First-principles data

tetragonal KN3 (I4/mcm) | DFT-r2SCAN | calculated band gap 4.7 eV
Na₃AsSe₃ (P2₁3, no. 198) | DFT-HSE06 | calculated band gap 2.8 eV
lanthanum aluminate (LaAlO₃) (Imma, no. 74) | DFT-HSE06 | calculated band gap 5.1 eV [lab value: LaAlO3 (amorphous): band gap = 5.6 eV]
Mo₃I₈ (P3̄m1, no. 164) | DFT-HSE06 | calculated band gap 0.0 eV
Ga2TeS5 (P1) | G0W0 with spin-orbit coupling | calculated band gap 2.8 eV
Zr₃CoN (Cmcm, no. 63) | DFT-HSE06 | calculated band gap 0.0 eV
Al₂GeSe (I4̄2d, no. 122) | DFT-HSE06 | calculated band gap 1.8 eV
Rb₂InGe₄As₇ (Cm, no. 8) | DFT-HSE06 | calculated band gap 0.0 eV
LiAlTiO₄ (P4₃22, no. 95) | DFT-HSE06 | calculated band gap 4.7 eV
AuIn₃P₂Te₂ (P4̄m2, no. 115) | DFT-HSE06 | calculated band gap 0.1 eV
K₂SnSb₂Se₆ (P3̄, no. 147) | DFT-HSE06 | calculated band gap 1.2 eV
CaBiS₂I (C2/m, no. 12) | DFT-HSE06 | calculated band gap 2.3 eV